Calculated properties

At the r2SCAN level, LiSrNp2O8 (space group No. 12) shows a cell volume per atom of 14.8 Å^3/atom.

At the r2SCAN level, Sr3Pd2Sn3 (space group No. 63) shows a cell volume per atom of 27.6 Å^3/atom.

At the r2SCAN level, Mn8Sn2B3 (space group No. 59) shows a cell volume per atom of 12.9 Å^3/atom.

According to r2SCAN, TmYO2(OH)2 (space group No. 6) has a cell volume per atom of 10.7 Å^3/atom.

According to r2SCAN+U, AgMn4O8 (space group No. 12) has a cell volume per atom of 12.8 Å^3/atom.

At the r2SCAN level, Fe7GaN2 (space group Fm-3m) shows a cell volume per atom of 10.9 Å^3/atom.

According to r2SCAN, SrCeGe2O7 (space group No. 5) has a cell volume per atom of 15.2 Å^3/atom.

At the r2SCAN level, Zr4CoNi (space group I422) shows a cell volume per atom of 18.2 Å^3/atom.